First-principles data

* bare p(2×2) buckled-dimer (100) surface of germanium modified by adding 1.6 HBr per square nanometer, recoil ejection of Br from the surface, Br recoil perpendicular to and away from the surface, outermost site, 1 Br–Ge surface bond, cell area 1.28 nm², 0 K: r2SCAN molecular dynamics (remark: not checked against measurements) est. post-escape outward K.E. of Br (recoil energy 3.871 eV) 0.10 eV, est. post-escape outward K.E. of Br (recoil energy 4.907 eV) 1.31 eV